DFT results

crystal, case, method, conduction band minimum below the vacuum level [eV]
ordered Cs1.5Rb1.5Bi, "(11-20) film, thickness ≈ 10 Å", r2SCAN, 2.32